Computed values

Q: What does HSE06 ΔSCF on r2SCAN+rVV10 geometries give for a C atom (in C8H26N4Zr; bonded to 3 H and N; one of 8 alike) of reacted Zr(NMe2)4 (turned into C8H26N4Zr (with H2 from the slab, on O)) on hydroxylated (-111) facet of m-HfO₂ bearing 2.3 terminal and 2.3 bridging OH groups plus 2.3 adsorbed H₂O per nm² (adsorption density 0.76 nm⁻²) (remark: not checked against measurements; other products may be lower)?
A: The C 1s core-level binding-energy shift relative to C bonded to 3 H and N in gaseous Zr(NMe2)4, averaged over 8 such atoms is 0.27 eV.

Task: estimate the PBEsol ΔSCF on r2SCAN+rVV10 geometries result for a C atom (bonded to 3 H and C) of intact adsorbed EtSH on bare β-Si₃N₄ (10-10) surface (adsorption density 0.76 nm⁻²) (remark: not checked against measurements).
Answer: shift in carbon 1s binding energy from that of C bonded to 3 H and C in ethyl mercaptan vapor 0.18 eV

Q: What does r2SCAN ΔSCF on r2SCAN+rVV10 geometries give for a C atom (in C8H20N2OTa; bonded to 2 H, N and C; C-N 1.47 Å, C-C 1.52 Å) of the adsorbed product of the step O-Ta(NtBu)(NEt2)2* + H2O → O-Ta(NtBu)(NEt2)(OH)* + HNEt2 (earlier: Ta(NtBu)(NEt2)3 binds at O-H and loses NEt2 as HNEt2) on amorphous Ta2O5 with 4.7 OH per nm² (coverage 0.79 per nm²) (remark: not checked against measurements; one small patch, and a learned potential made the glass; the surface is metastable, as it has a lower form; the product may have lower forms)?
A: The core-level C 1s binding-energy shift (relative to C bonded to 2 H, N and C in gaseous Ta(NtBu)(NEt2)3, a mean over 6 such atoms) is -0.04 eV, the initial-state part of the C 1s shift (relative to C bonded to 2 H, N and C in gaseous Ta(NtBu)(NEt2)3, a mean over 6 such atoms) is 0.73 eV and the final-state (screening) part of the C 1s shift (relative to C bonded to 2 H, N and C in gaseous Ta(NtBu)(NEt2)3, a mean over 6 such atoms) is -0.77 eV.

Task: estimate the PBEsol ΔSCF on r2SCAN+rVV10 geometries result for a C atom (in C5H9N2, which has no bond to the surface; bonded to H and 2 N) of reacted 1,3-dimethylimidazol-2-ylidene (turned into C5H9N2 (with H from the slab, with no bond to the surface)) on hydroxylated anatase TiO₂(001) surface (4.7 terminal OH/nm²) (adsorption density 0.78 nm⁻²) (remark: not checked against measurements; the real surface's full reconstruction is left out; other products may be lower).
Answer: C 1s core-level shift vs. C bonded to 2 N in gas-phase 1,3-dimethylimidazol-2-ylidene 3.15 eV

Q: What does RPBE ΔSCF on r2SCAN+rVV10 geometries give for a C atom (bonded to 2 H, C and Si) of intact adsorbed (3-aminopropyl)triethoxysilane on bare Ru(0001) (coverage 0.63 per nm²) (remark: not checked against measurements)?
A: The core-level C 1s binding-energy shift (relative to C bonded to 2 H, C and Si in gaseous APTES, after adding the adsorbate-free surface's work function) is -0.05 eV.

Task: estimate the r2SCAN ΔSCF on HSE06 geometries result for a C atom (bonded to 1 H at 1.11 Å and 3 Si at 1.87 to 1.93 Å; bonded to the added H; 0.9 Å into the 4H-SiC from the interface at the Si face (0001) of 4H-SiC) at interstitial H (charge +1; 2.0 Å into the 4H-SiC from the interface at the Si face (0001) of 4H-SiC) in a stack of 4H-SiC with a nitrided SiO₂ dielectric on its polar faces (remark: atoms' shifts narrowly missed their lab check; one small model of the interface).
Answer: XPS binding-energy shift of C 1s from the same atom's defect-free value 0.84 eV

Task: estimate the PBEsol ΔSCF on r2SCAN+rVV10 geometries result for a C atom (in a molecule with no bond to the surface; bonded to H, O and C) of intact adsorbed benzaldehyde on α-cristobalite SiO2(101) with 2.4 OSiMe3 and 2.4 OH per nm² (coverage 0.61 per nm²) (remark: not checked against measurements; one of several forms of this termination; at best metastable, as a reacted form is lower; less sure, as electrons probably drifted into a level that the hole pulls down).
Answer: core-level C 1s binding-energy shift (relative to C bonded to H, O and C in gaseous benzaldehyde) -0.70 eV

Q: What does r2SCAN ΔSCF on r2SCAN+rVV10 geometries give for a C atom (bonded to H and 2 C, and to Cu of the surface) of intact adsorbed hexafluoroacetylacetone (enol) on bare Cu(100) surface (adsorption density 0.99 nm⁻²) (remark: not checked against measurements)?
A: The core-level C 1s binding-energy shift (relative to C bonded to H and 2 C in gaseous Hhfac, after adding the adsorbate-free surface's work function) is -2.86 eV, the initial-state part of the C 1s shift (relative to C bonded to H and 2 C in gaseous Hhfac, after adding the adsorbate-free surface's work function) is 0.04 eV and the final-state (screening) part of the C 1s shift (relative to C bonded to H and 2 C in gaseous Hhfac, after adding the adsorbate-free surface's work function) is -2.90 eV.

Task: estimate the PBEsol ΔSCF on r2SCAN+rVV10 geometries result for a C atom (in C4H9O; bonded to O and 3 C) of the adsorbed product of the step OH* + tBuOH → OtBu* + H2O on hydroxylated wurtzite ZnO(0001), with 5.6 bridging OH per nm² (coverage 0.92 per nm²) (remark: not checked against measurements; the slab has an unscreened polarization field; the product may have lower forms).
Answer: core-level C 1s binding-energy shift (relative to C bonded to O and 3 C in gaseous tBuOH) -2.29 eV

Q: What does PBEsol ΔSCF on r2SCAN+rVV10 geometries give for a C atom (in C5H5Co; bonded to H, 2 C and Co; one of 5 alike) of the adsorbed product of the step CoCp2 → Co(C5H5)* + C5H5* on bare Al(111) surface (adsorption density 0.91 nm⁻²) (remark: not checked against measurements; the product may have lower forms)?
A: The XPS chemical shift of C 1s vs. C bonded to 4 H in CH₄(g) (adsorbate-free surface work function added) is -1.97 eV.

Q: What does RPBE ΔSCF on r2SCAN+rVV10 geometries give for a C atom (bonded to 2 H and C, and to 2 Co of the surface; one of 2 alike) of intact adsorbed C2H4 on bare Co(0001) surface (adsorption density 1.19 nm⁻²) (remark: not checked against measurements)?
A: The EB(C 1s) + Φ(adsorbate-free surface) − EB(C 1s, C bonded to 2 H and C in C₂H₄ gas) is -1.87 eV.

Task: estimate the r2SCAN ΔSCF on r2SCAN+rVV10 geometries result for a C atom (in C4H10Al; bonded to 3 H and C; one of 2 alike) of reacted AlEt3 (split into C4H10Al (on Ge) and C2H5 (on Ge)) on p(2×2) asymmetric-dimer reconstruction of clean Ge(100) (adsorption density 0.78 nm⁻²) (remark: not checked against measurements; other products may be lower).
Answer: ΔBE(C 1s) vs. C bonded to 3 H and C in AlEt3(g) -1.00 eV, C 1s initial-state shift with respect to C bound to 3 H and C in the gas-phase AlEt3 molecule 0.70 eV and CLS_FS of C 1s with respect to C bonded to 3 H and C in gaseous AlEt3 -1.70 eV

Q: What does r2SCAN ΔSCF on r2SCAN+rVV10 geometries give for a C atom (in C5H8O2; bonded to 3 H and C; one of 2 alike) of reacted acetylacetone (enol) (inserted into a surface Si-Si bond) on Si(100)-(2×1) with one NH₂ and one H coadsorbed on each dimer in a non-alternating arrangement along the row (adsorption density 0.85 nm⁻²) (remark: not checked against measurements; other products may be lower)?
A: The C 1s BE shift relative to the free Hacac molecule (C bonded to 3 H and C), 2-atom average is -1.63 eV, the initial-state part of the C 1s shift (relative to C bonded to 3 H and C in gaseous Hacac, a mean over 2 such atoms) is -0.36 eV and the final-state (screening) part of the C 1s shift (relative to C bonded to 3 H and C in gaseous Hacac, a mean over 2 such atoms) is -1.27 eV.

Task: estimate the CCSD(T) with a fixed core hole on r2SCAN+rVV10 geometries result for a C atom (bonded to 2 N and C) of gaseous N,N'-dimethylacetamidine (HMe-amd) (isolated molecular species).
Answer: XPS chemical shift of C 1s vs. C bonded to 4 H in CH₄(g) 1.36 eV

Q: What does RPBE ΔSCF on r2SCAN+rVV10 geometries give for a C atom (in C6H5S; bonded to H and 2 C, and to W of the surface; C-C 1.44 to 1.47 Å, C-surface W 2.20 Å; one of 2 alike) of reacted PhSH (split into C6H5S (on W) and H (on W)) on bare W(110) surface (adsorption density 0.88 nm⁻²) (remark: not checked against measurements; other products may be lower)?
A: The core-level C 1s binding-energy shift (relative to C bonded to H and 2 C in gaseous PhSH, C-C 1.39 Å, the higher in binding energy of 2 such, after adding the adsorbate-free surface's work function) is -1.60 eV.

Task: estimate the PBEsol ΔSCF on r2SCAN+rVV10 geometries result for a C atom (bonded to 3 H and N, and to Zr of the surface) of intact adsorbed HfCp(NMe2)3 on ZrO₂(-111) (monoclinic, clean surface) (adsorption density 0.75 nm⁻²) (remark: not checked against measurements).
Answer: XPS C 1s chemical shift referenced to C bonded to 3 H and one N in gaseous tris(dimethylamido)cyclopentadienylhafnium -0.07 eV

Task: estimate the PBEsol ΔSCF on r2SCAN+rVV10 geometries result for a C atom (bonded to 2 C and O, and to O of the surface) of intact adsorbed acetylacetone (enol) on clean amorphous Al₂O₃ surface (adsorption density 0.90 nm⁻²) (remark: not checked against measurements; one small patch, and a learned potential made the glass; at best metastable, as a reacted form is lower).
Answer: C 1s core-electron binding energy shift (ΔCEBE) relative to C attached to O and 2 C in gas-phase 2,4-pentanedione, with bond lengths to heavy atoms of 1.25, 1.43 and 1.50 Å 1.30 eV

Task: estimate the PBEsol ΔSCF on r2SCAN+rVV10 geometries result for a C atom (in C4H11NSi; bonded to 3 H and C; one of 2 alike) of reacted SiH3(NEt2) (split into C4H11NSi (on Ir and O), OH (with O from the slab, with no bond to the surface) and H (on Ir)) on p(2×2)-O/Ir(111) (0.25 ML, fcc hollow) (adsorption density 0.98 nm⁻²) (remark: not checked against measurements; other products may be lower; the hole is probably overscreened in this small cell).
Answer: core-level C 1s binding-energy shift (relative to C bonded to 3 H and C in gaseous SiH3(NEt2), after adding the adsorbate-free surface's work function) -0.15 eV

Q: What does PBEsol ΔSCF on r2SCAN+rVV10 geometries give for a C atom (bonded to 2 H and O, and to Si of the surface) of intact adsorbed HCHO on bare, unpassivated (001) surface of the C54 polymorph of TiSi₂ (adsorption density 0.64 nm⁻²) (remark: not checked against measurements; the thin slab distorts; the surface is metastable, as it has a lower form)?
A: The C 1s CLS (reference: C bonded to 2 H and O in HCHO gas, WF of the adsorbate-free surface added) is -5.10 eV.

Q: What does r2SCAN ΔSCF on r2SCAN+rVV10 geometries give for a C atom (bonded to 3 H and N; one of 4 alike) of intact adsorbed Zr(NEtMe)4 on bare CoSi2(111), ending in a Si-Co-Si trilayer (coverage 0.91 per nm²) (remark: not checked against measurements)?
A: The core-level C 1s binding-energy shift (relative to C bonded to 3 H and N in gaseous Zr(NEtMe)4, a mean over 4 such atoms, after adding the adsorbate-free surface's work function) is -0.10 eV, the initial-state part of the C 1s shift (relative to C bonded to 3 H and N in gaseous Zr(NEtMe)4, a mean over 4 such atoms, after adding the adsorbate-free surface's work function) is 1.89 eV and the final-state (screening) part of the C 1s shift (relative to C bonded to 3 H and N in gaseous Zr(NEtMe)4, a mean over 4 such atoms, after adding the adsorbate-free surface's work function) is -1.99 eV.

Task: estimate the r2SCAN ΔSCF on r2SCAN+rVV10 geometries result for a C atom (bonded to O and Co, and to Rh of the surface; one of 4 alike) of intact adsorbed dicobalt hexacarbonyl tert-butylacetylene on bare Rh(111) surface (adsorption density 1.01 nm⁻²) (remark: not checked against measurements; partly dissociated, with a bond stretched by over 18%; at best metastable, as a reacted form is lower).
Answer: core-level C 1s binding-energy shift (relative to C bonded to O and Co in gaseous CCTBA, a mean over 6 such atoms, after adding the adsorbate-free surface's work function) -2.66 eV, initial-state part of the C 1s shift (relative to C bonded to O and Co in gaseous CCTBA, a mean over 6 such atoms, after adding the adsorbate-free surface's work function) -0.02 eV and final-state (screening) part of the C 1s shift (relative to C bonded to O and Co in gaseous CCTBA, a mean over 6 such atoms, after adding the adsorbate-free surface's work function) -2.64 eV

Q: What does RPBE ΔSCF on r2SCAN+rVV10 geometries give for a C atom (bonded to H and 2 C; one of 4 alike) of intact adsorbed benzotriazole on clean TiN(100) (adsorption density 0.86 nm⁻²) (remark: not checked against measurements)?
A: The core-level C 1s binding-energy shift (relative to C bonded to H and 2 C in gaseous benzotriazole, a mean over 4 such atoms, after adding the adsorbate-free surface's work function) is -3.38 eV.

Q: What does PBEsol ΔSCF on r2SCAN+rVV10 geometries give for a C atom (bonded to 2 H, C and Al, and to Ga of the surface) of intact adsorbed AlEt3 on clean GaAs(110) (adsorption density 0.74 nm⁻²) (remark: not checked against measurements; partly dissociated, with a bond stretched by over 18%)?
A: The core-level shift (CLS) of C 1s relative to carbon bonded to 2 H, one C and one Al in the free AlEt3 molecule is -0.34 eV.

Q: What does PBEsol ΔSCF on r2SCAN+rVV10 geometries give for a C atom (bonded to 3 F and C; one of 2 alike) of intact adsorbed hexafluoroacetylacetone (enol) on bare NiSi(010), in the setting Pnma, whose b is the shortest axis (coverage 0.89 per nm²) (remark: not checked against measurements; the thin slab distorts; the surface is metastable, as it has a lower form)?
A: The core-level C 1s binding-energy shift (relative to C bonded to 3 F and C in gaseous Hhfac, a mean over 2 such atoms, after adding the adsorbate-free surface's work function) is -2.35 eV.